First-principles data

RPBE at r2SCAN's lattice predicts that Li on In's site in zinc-blende InP in F-43m (charge -2, Td symmetry, local vibrational mode: the 3rd highest of 3, 3-fold degenerate, in a phonon gap) (remark: its lab check passed, but had no case like this) has a harmonic vibrational frequency (64-site supercell, single k-point) of 224 cm⁻¹.
LAK on r2SCAN geometries predicts that an H atom (neighbours Zn at 1.80 Å (which has 4 O), In at 1.98 Å (5 O), Zn at 2.07 Å (4 O), Zn at 2.17 Å (3 O); nearest O at 2.40 and 2.47 Å) at an O vacancy holding one H (charge -1; as H on metal; the missing O was bonded to 1 Ga and 2 Zn; nearest metals Zn at 1.6 Å, Ga at 1.6 Å, Zn at 2.6 Å, Zn at 2.7 Å and Zn at 3.4 Å) in amorphous In-Ga-Zn oxide (In:Ga:Zn = 2:1:1) (remark: such values missed their lab check, which had only other elements; a learned potential made the glass; it may ionize in a larger cell; metals trap two of the electrons, and in HSE06 such forms are almost never as stable as charge +1) has a nuclear quadrupole coupling constant C_Q of ²H of -0.026 MHz and a η (EFG) of 0.11.
HSE06-D3(BJ)//r2SCAN+rVV10 predicts that the etch step (*Ge)2GeF2 + HF(g) + HF(g) → (*Ge)GeF3 + *GeH + HF(g) (HF breaking the Ge-Ge back bond, with a second HF as the proton's relay; once the site has reacted with 1 HF) on Ge(100)-2×1 with the dangling bond of every dimer atom saturated by one H (A$_{cell}$ = 1.28 nm²) (remark: its k-points omit Γ, so the gap may be too wide) has a calculated thin-slab bandgap (before the etch step, surface states included) of 1.84 eV, a highest occupied level of the slab relative to the vacuum level before reaction of -5.46 eV, a vacuum-aligned LUMO level of the starting slab of -3.62 eV, a calculated band gap of the thin slab at the transition state, including surface states of 1.72 eV, a calculated E$_{g}$ (thin slab with surface states, after the step, any gaseous product desorbed) of 1.85 eV and a slab HOMO energy vs. vacuum after reaction, with any gas-phase product removed of -5.67 eV.
HSE06 hybrid DFT predicts that a pair made of Mg incorporated on the Hf sublattice and Sc incorporated on the Hf sublattice in m-hafnium(IV) oxide (lowest formation energy configuration for each q) (remark: the pair may not be bound; its two charges lie on unlike sites or axes; not checked against measurements) has a defect level E(-1/-3) − E$_{v}$, hydrostatic strain with ΔV/V₀ = -1.5% of 1.695 eV, a defect level E(-1/-3) − E$_{v}$, hydrostatic strain with ΔV/V₀ = +1.5% of 1.618 eV, a (-1/-3) charge transition level above the VBM at -2% biaxial strain in the (001) plane of 1.784 eV, a (-1/-3) charge transition level above the VBM at +2% biaxial strain in the (001) plane of 1.579 eV, a thermodynamic transition level ε(-1/-3) relative to the valence band maximum, uniaxial stress along [100] giving -1% strain of 1.689 eV and a thermodynamic transition level ε(-1/-3) relative to the valence band maximum, uniaxial stress along [100] giving +1% strain of 1.619 eV.
rev-vdW-DF2 predicts that CH$_{3}$CH$_{2}$CH$_{2}$C on Al/Cu-terminated θ-CuAl$_{2}$(101) (remark: this method missed its lab check) has a formation energy (reference species: CH$_{4}$(g), H$_{2}$(g)) of 3.51 eV.
r2SCAN meta-GGA predicts that a Zn atom (bonded to 4 O; 3.67 Å from the defect) at an O vacancy (charge 0; the missing O was bonded to 4 Zn; nearest metals Zn at 1.6 Å, Zn at 1.7 Å, Zn at 1.8 Å, Zn at 2.5 Å and In at 3.0 Å) in indium zinc oxide (amorphous, 1 In per 5 Zn) (remark: not checked against measurements; a learned potential made the glass; it may ionize in a larger cell; with the core hole its sign may differ) has a ΔE$_{B}$(Zn 1s, initial state) with respect to the pristine-film Zn average of -0.04 eV and an initial-state Zn 1s core-level binding energy shift relative to the same atom in the defect-free structure of 0.12 eV.
r2SCAN meta-GGA gives Pt incorporated on the Ga sublattice in β-gallium sesquioxide in C2/m (+1 charge state, on the gallium site with 6 oxygen neighbors between 1.94 and 2.07 Å) an O Bader charge averaged over 6 atoms located 2.0 Å from the center of the defect of -1.14 e, a Ga Bader charge averaged over 4 atoms located 3.1 Å from the center of the defect of 2.00 e, a Bader charge on a single Ga atom at 3.3 Å from the defect centre of 1.91 e, a Bader charge on a single O atom at 3.4 Å from the defect centre of -1.29 e and a Ga Bader charge averaged over 3 atoms located 3.4 Å from the center of the defect of 1.91 e.
transition-state theory on PBEsol gives a lone Ag adatom at a square-microfaceted A step on Zr(0001) (remark: the same calculation in r2SCAN+rVV10 missed its lab check on barriers; the prefactor is assumed, and may be tenfold off) a frequency per pathway of exchange descent at the step edge at 25 °C of 1.5e+06 s⁻¹, a frequency per pathway of exchange descent at the step edge at 100 °C of 2.3e+07 s⁻¹, a frequency per pathway of exchange descent at the step edge at 250 °C of 5.4e+08 s⁻¹ and a frequency per pathway of exchange descent at the step edge at 400 °C of 3.1e+09 s⁻¹.
ωB97M-V//r2SCAN+rVV10 gives the reaction Hf(tfac)2* + F* + Htfac(g) → Hf(tfac)3* + HF(g) (tfac = trifluoroacetylacetonate) at a top Hf atom (originally bonded to 6 F; already out on the surface, 6.3 Å from its lattice site) on F-terminated m-HfO$_{2}$(-111) (18.3 F nm⁻²) (for a reconstructed variant of the surface, lateral cell area 1.31 nm²) (remark: not checked against measurements; a state may be metastable; crowded by its periodic images; the surface has many rebuilt forms, and lower ones may exist; the surface is metastable, as it has a lower form) a ΔE of ligand uptake of 0.35 eV.
HSE06 + one-dimensional multiphonon theory predicts that a pair made of In incorporated on the Zn sublattice and a Zn vacancy defect in zinc monoxide (N↑ − N↓ equivalent to 1 μB at q = 0 and 0 μB at q = -1) (remark: from an extrapolated curve; near or past the s-wave limit, so it only shows fast capture; depends on where the coupling is taken; such values missed their lab check badly, and real capture can be far faster) has a direct MPE hole capture cross section at 300 K (initial charge -1) of 2.4e-13 cm², a direct MPE hole capture cross section at 150 K (initial charge -1) of 4.1e-13 cm², a direct MPE hole capture cross section at 450 K (initial charge -1) of 2e-13 cm², a hole trapping coefficient at 300 K via direct multiphonon emission, trap charge state -1 prior to capture of 2.2e-06 cm³/s and a thermal activation energy of σ$_{p}$ near 300 K, hole capture by the defect in charge state -1 of -0.02 eV.
PBEsol ΔSCF on HSE06 geometries gives an O atom (bonded to 3 Al at 1.75 to 1.82 Å; 3.4 Å from the defect's centre; 2.1 Å into the amorphous Al2O3 from the interface) at interstitial H (charge +1; 0.3 Å into the amorphous Al2O3 from the interface) in a stack of Al2O3 on As-terminated In0.5Ga0.5As(001) (remark: atoms' shifts narrowly missed their lab check; one small model of the interface; the alloy is an ordered stand-in; includes a wider rearrangement of the stack) a defect-induced shift in the O 1s binding energy of the same atom of 0.66 eV, an O 1s initial-state shift referenced to the same atom without the defect of 0.72 eV and a final-state contribution to the O 1s core-level shift relative to the same atom without the defect of -0.06 eV.
HSE06-D3(BJ)//r2SCAN+rVV10 predicts that the ligand transfer F* + AlH(CH3)2 → H* + AlF(CH3)2, which hands H to a top Al atom (originally bonded to 6 F) on alpha-AlF$_{3}$ (01-12), 6-fold coordinated site (1.92 nm² slab cell) (remark: r2SCAN+rVV10 missed its lab check on barriers; a higher saddle may lie on the way; a lower path may exist) has an activation barrier relative to the initial state of 1.06 eV, a transition-state energy relative to the separated reactants of -0.67 eV, a barrier for the reverse step, starting from the adsorbed products of 2.09 eV and a maximum energy climb along the path through desorption, from any state to a later one of 2.74 eV.
RPBE-D3//r2SCAN+rVV10 gives HCOOH adsorbed on fluorinated rutile SnO2(110), with 4.7 terminal F and 4.7 bridging F per nm² (coverage 0.78 per nm², intact) (remark: not checked against measurements; depends on the slab's thickness) a ΔE$_{ads}$ (negative means binding) of -0.25 eV.
ωB97X-D3(BJ) gives gaseous Sb(NHMe)3⁺ (doublet, cation of: tris(methylamido)antimony) a Hirshfeld charge of the antimony atom of 0.63 e, a least positive Hirshfeld charge on one methylamido ligand of 0.00 e, a most positive Hirshfeld charge on one methylamido ligand of 0.37 e, a Hirshfeld atomic spin population of antimony of 0.03, a lowest Hirshfeld spin population on one methylamido ligand of 0.01 and a highest Hirshfeld spin population on one methylamido ligand of 0.95.
r2SCAN on r2SCAN+rVV10 geometries gives 2H-phase MoSe$_{2}$ (P63/mmc) with 2.08% O-for-Se substitution (dopant concentration 6.7×10²⁰ cm⁻³) (layered bulk crystal, periodic neutral dopants, pristine r2SCAN+rVV10 cell, no SOC) (remark: not checked against measurements) a VBM shift upon doping, with host-core alignment of 0.037 eV, a spectral weight retained by the valence band edge of 96 %, an O character at the top of the valence band of 1.3 %, a CBM energy of the doped crystal relative to the pristine CBM, after alignment at the host cores of 0.026 eV, a spectral weight retained by the conduction band edge of 86 % and an O share of the CB edge of 0.2 %.
PBEsol ΔSCF on r2SCAN geometries predicts that an N atom (bonded to 4 Ti at 1.97 to 2.21 Å; 2.4 Å from the defect's centre; 0.5 Å into the electrode from the electrode's outer plane) at interstitial F (0.6 Å outside the electrode's outer plane) in a stack of monoclinic HfO$_{2}$(010) sandwiched between TiN(001) electrodes with an excess of 7.5 O atoms/nm² (remark: atoms' shifts narrowly missed their lab check; one small model of the interface; includes a wider rearrangement of the stack; atoms move off their sites) has a Fermi-level-referenced N 1s binding energy (calibrated with one measured line) of 395.83 eV, a N 1s BE shift vs. the mean BE inside the defect-free electrode of -1.47 eV, an initial-state (IS) core-level shift ΔE$_{IS}$ of N 1s, with the mean binding energy inside the electrode of the defect-free system taken as zero of -1.36 eV and a core-hole relaxation part of the N 1s chemical shift with respect to the average line inside the electrode in the pristine structure of -0.11 eV.
r2SCAN+rVV10 predicts that a short-circuited CoAl(110)/wurtzite ZnO(0001)/CoAl(110) capacitor (8 cation planes thick, CsCl-type CoAl strained to fit the film, single domain, planes counted from the interface that the polarization points away from) (remark: not checked against measurements; an interface reacted) has an out-of-plane polar displacement of cations relative to anions in cation layer 7 of 0.65 Å and an out-of-plane polar displacement of cations relative to anions in cation layer 8 of 0.72 Å.
r2SCAN+rVV10//rev-vdW-DF2 predicts that Al(CH3CH(CH2)CH3)(iPr-amd) adsorbed on Al-terminated NiAl(100) (iPr-amd: N,N'-diisopropylacetamidinate) (remark: the same calculation in rev-vdW-DF2 missed its lab check) has a formation energy referenced to solid Al and gas-phase CH$_{4}$, NH$_{3}$ and H$_{2}$ of 6.69 eV.
r2SCAN ΔSCF on r2SCAN+rVV10 geometries gives a surface N atom (bonded to 2 Si, and to Ti of the adsorbate; 0.2 Å below the adsorbate-free surface's top heavy atom) beside intact adsorbed Ti(OiPr)4 on bare β-Si3N4(0001) (coverage 0.67 per nm²) (remark: its lab check passed, but had no case like this; the surface is metastable, as it has a lower form) an E$_{B}$(N 1s) (adsorbate-free surface E$_{vac}$ = 0, calibrated to one experimental line) of 402.47 eV, a N 1s BE shift from the substrate signal of -0.17 eV, an initial-state N 1s chemical shift referenced to the substrate signal of 0.17 eV and a N 1s final-state shift vs. the substrate line of -0.34 eV.
rev-vdW-DF2//r2SCAN+rVV10 gives the reaction O-Zr(NEtMe)3* + O3 → O-Zr(NEtMe)2(NMeCHMe-OOOH)* (oxidant's insertion; following O-H* + Zr(NEtMe)4 → O-Zr(NEtMe)3* + HNEtMe; the grafted Zr is bonded to one O and one OH of the surface) on α-cristobalite SiO2(101) with 4.9 single silanols per nm² (1.63 nm² cell) (remark: not checked against measurements; a higher saddle may lie on the way; a spin crossing wasn't calculated; one determinant describes ozone poorly) a transition-state energy relative to the separated reactants of -1.14 eV and an E$_{a}$,rev (from an intermediate) of 1.26 eV.
B3LYP-D4/C-PCM predicts that the intermediate in the aqueous oxidation of the Si-H bond of SiF3-H by H2O2 with HCl (3 further explicit waters, etchant at 1 mol/L, its parts already together, multistep oxidation; at this point: adduct) has a Si–H(leaving group) distance of 1.476 Å, a d(Si–O) of the new bond of 1.821 Å and an entering group–reaction centre–leaving group bond angle of 82 degrees.
RPBE on rescaled rev-vdW-DF2 geometries gives inward transport of B at the Si-terminated RhSi(011) surface (MnP structure type) (axes b < a < c, 1.3 B atoms/nm², from its most stable site up to 2.15 Å deep to that 2.15 to 4.3 Å deep) (remark: not checked against measurements; metastable, as a structure with a displaced host atom lies lower) a zero-point-exclusive overall barrier height of 1.30 eV.
HSE06 hybrid DFT gives Pb incorporated on the Sb sublattice in tellurantimony (diantimony tritelluride) (Δμ$_{i}$ = 0 for all elements, relative to the elemental phases) (remark: an unsure finite-size correction; not checked against measurements) a formation energy ΔE$_{f}$ with the Fermi level at the center of the bandgap of -0.73 eV, a stable charge state q at midgap E$_{F}$ of -1 e and a ΔE$_{f}$(q = -1) with the Fermi energy at the VBM of -0.50 eV.
binary-encounter-Bethe (BEB) theory on G0W0 levels//ωB97X-D3(BJ) gives gaseous Mo(O)H (name: hydridooxomolybdenum) (remark: not checked against measurements) an electron-impact ionisation rate coefficient for Maxwellian electrons at kT = 2 eV of 4e-16 m³/s, an electron-impact ionisation rate coefficient for Maxwellian electrons at kT = 3 eV of 2.6e-15 m³/s, an electron-impact ionisation rate coefficient for Maxwellian electrons at kT = 5 eV of 1.4e-14 m³/s and an electron-impact ionisation rate coefficient for Maxwellian electrons at kT = 10 eV of 6.1e-14 m³/s.